rev-vdW-DF2 gives cyclo[C(CH2CH3)(Si)CHCHCHCH] adsorbed on Ni/Si-terminated NiSi(010) (axes b < a < c) (remark: this method missed its lab check) a formation energy w.r.t. CH4(g) + SiH4(g) + H2(g) of 5.16 eV. optB88-vdW//rev-vdW-DF2 predicts that cyclo[C(CH)CH(O)CHCCCH](ads) on Ru(10-11) (remark: the same calculation in rev-vdW-DF2 missed its lab check) has a formation energy w.r.t. CH4(g) + H2O(g) + H2(g) of 6.80 eV. optB88-vdW//rev-vdW-DF2 gives CH2CCHC adsorbed on Si-terminated PtSi(011) (axes b < a < c) (remark: the same calculation in rev-vdW-DF2 missed its lab check) a formation energy relative to CH4(g) and H2(g) of 5.59 eV. r2SCAN+rVV10//rev-vdW-DF2 gives Si2 on Al/Ir-terminated IrAl(110) (remark: the same calculation in rev-vdW-DF2 missed its lab check) a formation energy relative to SiH4(g) and H2(g) of -1.02 eV.